Computed values

second transition state in the aqueous cleavage of the Si-N bond of Si(SiH3)3-NHSiH3 (a cluster model of silicon-rich nitride) by F⁻, 3 further explicit waters, etchant at 1 mol/L, associative path; at this point: H transfer; ωB97M-V/SMD//B3LYP-D4; Si(central)–N(leaving) Wiberg index 0.47; IAO charge on the central Si atom 0.52 e; q_IAO(leaving N) -1.05 e
sixth transition state in the aqueous cleavage of the Si-N bond of Si(NH2)3-NHBH2 (a cluster model of SiBN) by water (helped by H3PO4), 3 further explicit waters, etchant at 1 mol/L, associative path; at this point: Si-N breaks; ωB97M-V/SMD//B3LYP-D4; Si(central)–N(leaving) Wiberg index 0.21; IAO charge on the central Si atom 1.78 e; q_IAO(leaving N) -0.80 e
the first transition state in the aqueous cleavage of the Si-N bond of SiF3-NHSi(OH)3 (a cluster model of silicon nitride) by F⁻, 3 further explicit waters, etchant at 1 mol/L, associative path; at this point: Si-F forms; ωB97M-V/SMD//B3LYP-D4; Si(central)–N(leaving) Wiberg index 0.84; IAO charge on the central Si atom 2.05 e; q_IAO(leaving N) -1.24 e; WBI of the forming Si–F bond 0.10
2nd intermediate of water, aided by H3PO4, cleaving the Si–N bond of SiF3–N(CH3)SiH3 (cluster model, SiCN) in aqueous solution, 3 further explicit waters, etchant at 1 mol/L, associative path; at this point: adduct; ωB97M-V/SMD//B3LYP-D4; Si(central)–N(leaving) Wiberg index 0.47; IAO charge on the central Si atom 2.00 e; q_IAO(leaving N) -0.80 e; Si–O Wiberg index for the newly created bond 0.64
third saddle point along the aqueous acidic hydrolysis path of the Si-N bond of SiF3-N(SiH3)2 (cluster model for silicon nitride) with H3O⁺, 6 further explicit waters, etchant at 1 mol/L, associative path; at this point: H transfer; ωB97M-V/SMD//B3LYP-D4; Si(central)–N(leaving) Wiberg index 0.59; IAO charge on the central Si atom 1.97 e; q_IAO(leaving N) -1.22 e
first TS of Si-N bond scission by the OH⁻ ion in aqueous solution (Si(NH2)2(OH)-NHSiH3 cluster model of silicon nitride), 2 further explicit waters, etchant at 1 mol/L, associative path; at this point: Si-O forms and H transfer; ωB97M-V/SMD//B3LYP-D4; Si(central)–N(leaving) Wiberg index 0.69; IAO charge on the central Si atom 1.75 e; q_IAO(leaving N) -1.20 e; WBI of the forming Si–O bond 0.20
the first transition state in the aqueous cleavage of the Si-N bond of Si(OH)3-NHSiH3 (a cluster model of silicon nitride) by acid hydrolysis with H3O⁺, 6 further explicit waters, etchant at 1 mol/L, associative path; at this point: Si-O forms; ωB97M-V/SMD//B3LYP-D4; Si(central)–N(leaving) Wiberg index 0.49; IAO charge on the central Si atom 1.88 e; q_IAO(leaving N) -0.95 e; WBI of the forming Si–O bond 0.24
2nd intermediate of water, aided by NH3, cleaving the Si–N bond of Si(CH2SiH3)(OH)2–NHSiH3 (cluster model, SiCN) in aqueous solution, 3 further explicit waters, etchant at 1 mol/L, associative path; at this point: adduct; ωB97M-V/SMD//B3LYP-D4; Si(central)–N(leaving) Wiberg index 0.31; IAO charge on the central Si atom 1.75 e; q_IAO(leaving N) -0.94 e